Calculated properties

Task: estimate the DFT (PBEsol) result for the step edge parallel to [1-11] between (110) terraces of NiAl (Pm-3m, no. 221) (unreconstructed monatomic step, vicinal (3 2 -1) surface, terrace width 5.8 Å, Ni atom with coordination number 10 (cutoff 2.98 Å)).
Answer: outward displacement from the bulk position normal to the vicinal surface -0.12 Å, average relative bond-length change Δd/d_bulk -2.2 % and centroid of the occupied d-projected DOS with respect to E_F -1.98 eV

Q: What does r²SCAN+rVV10 give for a surface Ir atom (bonded to 9 Ir, and to C of the adsorbate; 0.1 Å above the adsorbate-free surface's top heavy atom; one of 2 alike) beside reacted CH2 (split into CH (on Ir) and H (on Ir)) on bare Ir(111) (coverage 0.98 per nm²) (remark: other products may be lower)?
A: The minimum Ir–Ir bond length is 2.66 Å, the maximum Ir–Ir bond length is 2.80 Å and the length of the Ir-C bond to the adsorbed species is 2.00 Å.

Q: What does r²SCAN + Landauer transport give for interstitial F at the asymmetric 52.2° grain boundary (3 -4 0)/(2 -11 10) (Σ75) in fcc Cu (site ranked 1 of 62 from the most stable by a learned potential, 1.04 solute atoms per nm²) (remark: this method missed its lab check on pure metals' clean boundaries)?
A: The impurity-induced excess boundary resistance (resistance × area) is 0.068 fΩ m², the areal resistance is 0.264 fΩ m², the mean reflection coefficient for electrons is 23.5 % and the Landauer G/A is 0.8931 ×10¹⁵ S/m².

Q: What does r²SCAN+rVV10 give for the band of the Si-H stretch of SiH bonded to four Si (one mode per cell) at the reacting site after the step SiH3CH3(g) → SiH2CH3* + H* (at an adatom and the nearest rest atom (bare Si and bare Si)) on clean Si(111)-2×2 with adatoms (computational cell 1.5 nm² in area) (remark: not checked against measurements; this method's intensities are noisy on Si and Ge, and weak ones by twofold or more; the product may have lower forms)?
A: The infrared band strength per cell for out-of-plane polarisation is 51 km/mol.

Q: What does rev-vdW-DF2 give for Ni(cyclo-CCHCHCHCH)(CH2CHCH2)(ads) on Ni(111) (remark: this method missed its lab check)?
A: The reaction energy of formation from solid nickel, gaseous CH4 and gaseous H2 is 7.54 eV.

Task: estimate the rev-vdW-DF2 result for Al(CH3CH(CH2)CH3)2Br(ad) → Al(CH3CH(CH2)CH3)2(ad) + Br(ad) on Al3Ta(110) (Al-terminated) (remark: this method missed its lab check).
Answer: transition-state energy relative to the adsorbed reactant 0.28 eV and apparent activation energy relative to the gas-phase reactant -1.46 eV

Task: estimate the RPBE on rescaled r²SCAN geometries result for an isolated 1.14 nm thick (001) slab of TaP (I4_1md, no. 109) (8 atomic planes, top and bottom surfaces differ, upper one terminated by Ta) (remark: functionals differ widely on its moments).
Answer: N(E_F) 0.521 states/(eV atom)

Task: estimate the hybrid DFT (HSE06) result for a Si vacancy near the interface of SiO2 on Si0.75Ge0.25(001) strained to Si (4.8 Å into the Si0.75Ge0.25 from interface 2, at a site bonded to 1 Ge + 3 Si) (remark: one site in one model; one charge is only metastable; a nearby site is lower; a lower state of another sort isn't counted; this method missed its lab check).
Answer: vertical charge transition level above the Si0.75Ge0.25 VBM (charge +1 → 0) 0.13 eV, E(q = 0, geometry of q = +1) − E(q = 0, relaxed geometry) 0.29 eV and mass-weighted atomic displacement on charge capture or emission, ΔQ (+1/0) 7.6 amu^½ Å

Q: What does ωB97M-V/SMD//B3LYP-D4 give for the aqueous cleavage of the Ge-H bond of GeH(GeH3)2-H (a cluster model of germanium) by OH⁻ with N(CH3)4⁺ (3 further explicit waters, etchant at 1 mol/L, its parts already together, direct path with no adduct) (remark: this method missed its lab check; no saddle was found, so a constrained structure stands in for it)?
A: The electronic energy of the first transition state relative to the separated reactants (Ge-O forms and Ge-H breaks) is 64.5 kJ/mol.

Task: estimate the B3LYP-D4/C-PCM result for the first transition state in the aqueous cleavage of the In-O bond of In(OH)2(H2O)-OSn(OH)3 (a cluster model of an oxide of In, Ga, Zn or Sn, such as IGZO or ITO) by oxalic acid (3 further explicit waters, etchant at 1 mol/L, a path on which the metal first binds the new group; at this point: In-O forms).
Answer: In–O_LG distance (LG: leaving group) 2.175 Å, imaginary frequency (absolute value) 91 cm⁻¹, In···O distance for the bond being formed 2.836 Å and angle between the incoming and leaving groups at the reaction center 117 °

Q: What does HSE06 on r²SCAN+rVV10 geometries give for Sc-doped antipolar o-ZrO2 (Pbca), Sc on 6.25% of cation sites, 1.56% compensating and 1.56% uncompensated V_O as fractions of O sites (0 GPa, Zr30Sc2O62 quasirandom supercell, single configuration) (remark: not checked against measurements)?
A: The calculated band gap (counting any defect levels) is 2.15 eV.

Q: What does hybrid DFT (HSE06) give for substitutional Fe on the Si site (Fe_Si) in low quartz (SiO2) (lowest formation energy configuration for each q) (remark: not checked against measurements)?
A: The Ω_rel at q = 0 is 6.5 Å^3.

Task: estimate the LC-ωPBE-D3(BJ)/SMD//B3LYP-D4 with no outer waters result for the aqueous conversion of [Zr(O2)(H2O)6]²⁺ (distorted dodecahedral, singlet, ligand bound by 2 O) to [Zr(HO2)(OH)(H2O)5]²⁺ (dodecahedral, singlet, ligand bound by 1 O and 1 OH, protonated at coordinated O) (balanced by liquid water; ligand, in any protonation state: peroxide) (remark: not checked against measurements).
Answer: ΔG°(25 °C) 8.0 kJ/mol

Task: estimate the CCSD(T) with measured sublimation enthalpies and rev-vdW-DF2's formation energy of the solid result for the reaction Ti(C6H6)2(g) + AlH3(N(CH3)3)(g) → TiAl(s) + 11/6 C6H6(g) + N(CH3)3(g) + CH4(g).
Answer: reaction enthalpy at 298 K -1.43 eV

Task: estimate the PBEsol on r²SCAN+rVV10 geometries result for a shorted MIM capacitor with a wurtzite Al0.67Sc0.33N(0001) dielectric and Ir(110) electrodes (sharp-interface monodomain model, 8 cation planes, ordered supercell with zigzag minority-cation chains, Ir (fcc, Fm-3m) strained to the film's in-plane cell) (remark: not checked against measurements).
Answer: E_z in the film (+z along the out-of-plane polarization) -3.4 MV/cm

Q: What does rev-vdW-DF2 give for cyclo-CH2CH2CH2CH2CH2/RhAl(110) (Al/Rh termination)?
A: The d_max(C-C) within the adsorbate is 1.56 Å.

Task: estimate the DFT (PBEsol) result for Gd-doped monoclinic HfO2 (P21/c) with Gd on 6.25% of cation sites and charge-compensating vacancies on 1.56% of O sites (on a (001) polar-phase template at -2% epitaxial strain, in its own energetically favored orientation, one Hf30Gd2O63 quasirandom configuration) (remark: not checked against measurements).
Answer: one third of the trace of the static dielectric tensor at fixed strain 17.2, zero-frequency out-of-plane permittivity, strain-clamped, with the long axis along the film normal and an in-plane twofold axis 15.1, one third of the trace of the optical dielectric tensor 4.93, lowest principal static κ at fixed strain 14.7, middle principal static relative permittivity at fixed strain 18.0 and greatest principal value of the static relative permittivity tensor at zero strain change 18.9

Q: What does PBE0-D3(BJ)//ωB97X-D3(BJ) give for the reactant complex of the gas-phase reaction Si(OCH3)3(CH2CH2CH3) + Si(O)(OSiH3)3 → Si(OCH2)(OCH3)2(CH2CH2CH3) + Si(OH)(OSiH3)3 (doublet; second reactant: a molecular model of a non-bridging oxygen, which is an Si-O radical; surface modeled: silica) (remark: not checked against measurements)?
A: The ΔH(298 K) relative to separated reactants is -46.6 kJ/mol.

Q: What does rev-vdW-DF2 with HSE06 band edges give for substitutional Ba on the Zr site (Ba_Zr) in baddeleyite (ZrO2) (atoms exchanged with reservoirs of the pure elements) (remark: not converged with the cell's size; not checked against measurements)?
A: The energy of defect formation with the Fermi level at the gap centre is 5.93 eV and the favoured charge state with the Fermi energy at the middle of the band gap is -2 e.

Q: What does DFT (r2SCAN) give for the polar Pca2₁ phase of Hf0.5Zr0.5O2 with 3.12 cat.% Sr and compensating vacancies on 1.56% of O sites (Zr16Hf15SrO63 SQS (one configuration), (001) film, in-plane strain +1% biaxial, single domain, long axis labelled 1, polarization axis labelled 3 with its sense taken from the fluorite parent) (remark: not checked against measurements)?
A: The stiffness coefficient C44 is 84 GPa, the stiffness coefficient C55 is 71 GPa and the stiffness coefficient C66 is 104 GPa.

Q: What does HSE06 on r²SCAN geometries give for an O atom (bonded to 2 In and 2 Zn; 3.49 Å from the defect) at an O vacancy (charge 0; the missing O was bonded to 3 In and 1 Zn; nearest metals In at 1.8 Å, Zn at 1.8 Å, In at 2.5 Å, In at 3.1 Å and Zn at 3.6 Å) in non-crystalline In–Ga–Zn oxide with [In]:[Ga]:[Zn] = 4:2:3 (remark: such values missed their lab check; a learned potential made the glass)?
A: The nuclear quadrupole coupling constant C_Q of ¹⁷O is -2.56 MHz.

Q: What does ωB97M-V//ωB97X-D3(BJ) give for the dissociation of PtCl2⁻ into PtCl⁻ and Cl in the gas phase (remark: not checked against measurements)?
A: The 0 K dissociation energy is 4.93 eV.

Task: estimate the LAK result for Mg_Si in an amorphous-SiO2 stack between Mo(110) electrodes carrying 1.8×10¹⁴ additional O per cm² (4-fold O-coordinated site in a-SiO2, 3.2 Å from the electrode's outermost plane at interface 1, 8.9×10¹³ cm⁻²) (remark: one site in one model; includes another atom's leaving its site; includes a wider rearrangement of the stack; not checked against measurements).
Answer: formation energy at the electrode's Fermi level (against hcp Mg and Si) -2.33 eV

Q: What does ωB97M-V//ωB97X-D3(BJ) give for the gas-phase dissociative ionization e⁻ + GeCpMe3 → GeMe3 + Cp⁺ + 2 e⁻ (remark: not checked against measurements)?
A: The 0 K thermochemical threshold energy is 11.08 eV.

Task: estimate the HSE06 on r²SCAN geometries result for an O atom (bonded to 2 In and 2 Zn at 1.93 to 2.25 Å) in amorphous form of InGaZnO4 (pristine structure from quench run 7) (remark: such values missed their lab check; a learned potential made the glass).
Answer: nuclear quadrupole coupling constant C_Q of ¹⁷O 1.88 MHz

Task: estimate the transition-state theory on optB88-vdW//r²SCAN+rVV10 result for the reaction [C6H17NSi2]H* + Hf(NMe2)4 → [C6H17NSi2]Hf(NMe2)3* + HNMe2 (Hf(NMe2)4 = tetrakis(dimethylamido)hafnium) at a full inhibitor layer of hexamethyldisilazane (bound by SiMe3(NHSiMe3) → Si2C6H18N* + ½ H2; 1.9 per nm²) on clean Ru(0001) surface (1.57 nm² periodic slab, gas held at 10 Pa) (remark: not checked against measurements; other bonds change too; with estimated vibrations).
Answer: lg(r_net / s⁻¹) per site, competing pathways excluded, T = 150 °C -2.3, lg(r_net / s⁻¹) per site, competing pathways excluded, T = 250 °C -3.2 and lg(r_net / s⁻¹) per site, competing pathways excluded, T = 350 °C -3.7

Task: estimate the harmonic transition-state theory on RPBE//rev-vdW-DF2 result for the dissociation step *Rh(CH2CHCH)(CO)2 → *Rh(CO)2 + *CH2CHCH on the (211) facet of Rh.
Answer: log10 of the forward rate coefficient in s⁻¹ at 200 °C 9.5, log10 of the forward rate coefficient in s⁻¹ at 300 °C 10.1, log10 of the forward rate coefficient in s⁻¹ at 400 °C 10.5 and log10 of the reverse reaction rate per site in s⁻¹ at unit coverages and 300 °C 10.2

Task: estimate the DFT (r2SCAN) result for substitutional Pt on the Ti site (Pt_Ti) in rutile TiO2.
Answer: distance between Pt and its nearest neighbor O in the -1 charge state 2.02 Å, off-center displacement of Pt (charge state -1) 0.00 Å, distance between Pt and its nearest neighbor O in the -2 charge state 2.03 Å and off-center displacement of Pt (charge state -2) 0.01 Å

Task: estimate the hybrid DFT (HSE06) result for a vacancy–H defect pair (V_O–H_i) in HfZrO4 (Pc, no. 7) (polar orthorhombic phase, Hf and Zr in alternate (001) planes, charge -2, spin 1/2, on the O site with 1 Hf and 2 Zr at a mean 2.11 Å, about C1 symmetry, nucleus: Zr with 1 H at 1.99 Å and 6 O at 2.12 to 2.48 Å, with the most spin) (remark: hardly checked against measurements for such a metal; much of the isotropic part may be the PAW potential's error; the isotropic part is numerically unsure by about 3 MHz; the orbital term is left out, and may be large; the isotropic part lacks core polarization).
Answer: smallest-magnitude principal value of the ⁹¹Zr hyperfine tensor -35.2 MHz, intermediate-magnitude principal value of the ⁹¹Zr hyperfine tensor -49.1 MHz and zirconium-91 principal hyperfine coupling (largest in magnitude) -82.8 MHz

Task: estimate the optB88-vdW//rev-vdW-DF2 result for the splitting of an adsorbed B2 molecule into 2 B adatoms on Mo(321) (remark: the same calculation in rev-vdW-DF2 missed its lab check).
Answer: transition-state energy relative to the adsorbed reactant 1.02 eV

Q: What does LAK ΔSCF on r²SCAN geometries give for an O atom (of a hydroxyl; neighbours In at 2.12 Å (which has 6 O), In at 2.31 Å (6 O); H at 0.967 Å; 0.97 Å from the defect) at interstitial H (charge +1; as a hydroxyl; nearest metals In at 2.7 Å, Ga at 2.9 Å, In at 2.9 Å, Ga at 3.2 Å and Ga at 3.3 Å) in amorphous In-Ga-Zn oxide (In:Ga:Zn = 1:2:1) (remark: a learned potential made the glass; includes a lasting rearrangement of the glass; without the cell's charged background, about 0.2 eV higher per unit of positive charge)?
A: The E_B(O 1s) − ⟨E_B(O 1s, defect-free film)⟩ is 1.04 eV.

Q: What does ωB97X-D3(BJ) give for the reactant complex of the gas-phase ligand exchange Si(CH3)3(N(CH3)2) + SiH2Cl2 → SiCl(CH3)2(N(CH3)2) + SiH2ClCH3 (calculated as a singlet)?
A: The silicon–carbon distance for the bond that the reaction forms is 3.62 Å and the Mayer bond order of the new Si–C bond made by the reaction is 0.00.